formula & symmetry & theory & hole mass (harmonic mean over directions) [m_e] \\
\hline
SnGeSe$_{2}$ & Pmn2$_{1}$ & DFT-LDA & 0.223 \\